wurtzite AlN co-doped with Zn (16.7% of cation sites) and Si (16.7% of cation sites), (0001) film at +3% biaxial strain, one quasi-random Al32Zn8Si8N48 cell, uniform polarization reversal through the layered hexagonal structure by r2SCAN+rVV10 => volume per cation at the transition state 19.20 Å³, c/a ratio in the transition-state geometry 1.365, theoretical band gap E_g (at the transition state) 2.79 eV
polar orthorhombic (Pca21) HfO2 with In on 6.25% of the cation sites and compensating vacancies on 1.56% of the O sites, clamped to the polar phase's (001) plane at 0% biaxial strain, in its own lowest orientation, one quasi-random Hf30In2O63 cell by r2SCAN+rVV10 => volume per cation 33.29 Å³, average biaxial film stress σ_f (compressive negative) 0.0 GPa